{"compound": "KLaTi2O6", "space_group": "I-42m", "system": "+2% uniaxial strain along [001]", "method": "PET-OMat-S (machine-learned potential)", "V/N [Å³/atom]": 12.2}
{"compound": "Co3Sn2Se2", "space_group": "R-3m", "system": "on the lattice of Co3Sn2S2", "method": "DFT (PBEsol)", "net magnetic moment μ [Bohr magnetons per atom]": 0.09}
{"compound": "Si3GeN4SeO", "space_group": "P1", "method": "DFT (PBE)", "remark": "doubtful", "hole conductivity effective mass (directional harmonic mean) [m_0]": 3.156}
{"compound": "SiGe11", "space_group": "P3m1", "method": "DFT (PBEsol)", "volumetric mass density [g/cm^3]": 5.080, "⟨dNN⟩ [Å]": 2.439, "a [Å]": 3.981, "cell length c [Å]": 19.69, "average Si-site bond length (4 nearest neighbors) [Å]": 2.422}
{"compound": "HfSSe", "space_group": "P3m1", "system": "+1.5% biaxial strain in the (0001) plane", "method": "vdW-DF", "ΔE vs. the undeformed cell [meV per atom]": 4.822, "average of the two in-plane principal stresses (tension taken as positive) [GPa]": 2.008}
{"compound": "HfTi2NbN4", "space_group": "P2/m", "system": "at 12 GPa", "method": "PW91", "V/N [Å³/atom]": 10.1}
{"compound": "tetragonal NaTaO3", "method": "DFT (PBE)", "a [Å]": 5.548, "cell length c [Å]": 3.987, "volumetric mass density [g/cm^3]": 6.817, "⟨dNN⟩ [Å]": 2.106, "experiment": "a = 5.508, c = 3.882 Å (tetragonal perovskite, powder, sol-gel, 50 nm crystallites, X-ray diffraction); NaTaO3 (perovskite type, Pnma): density = 7.119 g/cm³ (X-ray cell volume)"}
{"compound": "Hf4Sn2SiGeO16", "space_group": "Pmmm", "method": "BLYP", "hole conductivity effective mass (directional harmonic mean) [m_0]": 1.774}
{"compound": "GeSiO4", "space_group": "P2/c", "system": "+2% biaxial strain in the (001) plane", "method": "PET-OMAD-S (machine-learned potential)", "ΔE vs. the undeformed cell [meV per atom]": 10.27, "average of the two in-plane principal stresses (tension taken as positive) [GPa]": 9.344}
{"compound": "Al5P4Bi", "space_group": "I-4", "method": "DFT (PBE)", "remark": "doubtful: it includes the strain energy of another functional's geometry", "E_f [eV/atom]": -0.45}
{"compound": "Cd4SeTe3", "space_group": "R3m", "system": "at 6 GPa", "method": "DFT (PBE)", "a [Å]": 4.433, "cell length c [Å]": 43.36, "volumetric mass density [g/cm^3]": 6.153, "⟨dNN⟩ [Å]": 2.692, "minimum first-shell distance around Te [Å]": 2.742, "longest Te–X distance (X = first-shell neighbor) [Å]": 2.766}
{"compound": "Al3AsSb2", "space_group": "I-4m2", "method": "DFT (PBEsol)", "lowest zone-center optical phonon frequency (negative if imaginary) [cm-1]": 58.90}